First-principles data

The (311) facet of delta′-LiAl3 (space group Pm-3m) (12.1-Å-thick slab) was studied in PBE+D3(BJ), where its electronic density of states near the Fermi level (within about 0.2 eV) equals 0.364 states/eV per atom. Within DFT (LDA), the (010) surface of TiVCo2Si2 (space group P21/m) (3.6 Å film) is found to have a WF of 4.80 eV. A C-on-N substitution (next to 3 Ga and 3 In) in GaAlInN3 (space group P3m1) (C doping level: 16.7%) was studied in DFT-r2SCAN (remark: doubtful), where its total spin magnetic moment of the cell equals 0.210 Bohr magnetons and its largest on-site spin moment equals 0.099 Bohr magnetons. The (0001) facet of Tl3Pb (space group P63/mmc) (5.6-Å-thick slab) was studied in DFT (LDA) (remark: doubtful), where its electronic density of states near the Fermi level (within about 0.2 eV) equals 0.705 states/eV per atom.